Computed values

Compound; Space group; System; Theory; Remark; Result
ZrTaC2; R-3m; neutral Ta-on-Zr antisite, 28-atom cell; DFT-LDA; -; electronic density of states near the Fermi level (within about 0.4 eV) 0.280 states/eV per atom
RbCd₄As₃; R3̄m, No. 166; As-site C (C_As) (4-fold site), 16.7% C doping; revPBE+D3(BJ); doubtful; electronic density of states near the Fermi level (within about 0.4 eV) 0.209 states/eV per atom
Ti₃AlO₆; R3, No. 146; neutral vacant Ti site (Va_Ti) (site 3 of 3), 40-site supercell; GFN1-xTB (tight binding); -; electronic density of states near the Fermi level (within about 0.4 eV) 0.173 states/eV per atom
Ge3C; P3m1; Sb substituting for Ge (next to 4 Ge), 1 in 27; GFN1-xTB (tight binding); -; electronic density of states near the Fermi level (within about 0.4 eV) 0.170 states/eV per atom
LaCu2Si2; I4/mmm; Ge substituting for Si, 1 in 10; r2SCAN meta-GGA; -; electronic density of states near the Fermi level (within about 0.4 eV) 0.271 states/eV per atom
Ti5CN4; C2/m; neutral C-on-N antisite (site 2 of 2), 30-atom cell; r2SCAN meta-GGA; -; electronic density of states near the Fermi level (within about 0.4 eV) 0.343 states/eV per atom
PtTe; R-3m; P substituting for Te, under +1% of biaxial strain in the (0001) plane, 1 in 14; DFT (PBEsol); -; electronic density of states near the Fermi level (within about 0.4 eV) 0.454 states/eV per atom
Zr₃CN; R3c, No. 161; neutral vacant C site (Va_C), 30-site supercell; DFT-LDA; -; electronic density of states near the Fermi level (within about 0.4 eV) 0.662 states/eV per atom
YCI; C2/m; Sc substituting for Y, 25% Sc; SCAN; -; electronic density of states near the Fermi level (within about 0.4 eV) 0.256 states/eV per atom
SnGe₃; Fmm2, No. 42; neutral antisite Sn on the Ge sublattice (Sn_Ge) (next to 2 Ge and 2 Sn), 32-site supercell; PW91; -; electronic density of states near the Fermi level (within about 0.4 eV) 0.104 states/eV per atom
FeCo₄Ni₃; P4̄m2, No. 115; -; DFT (PBEsol); -; "electronic density of states near the Fermi level (within about 0.4 eV) 0.988 states/eV per atom; near-E_F spin polarization -58.56 %; maximum site-projected spin moment 2.681 Bohr magnetons"
TiMoS₃Se; P3m1, No. 156; S-site As (As_S) (site 3 of 3), 1/12 substitution; PBE+D3(BJ); -; electronic density of states near the Fermi level (within about 0.4 eV) 0.360 states/eV per atom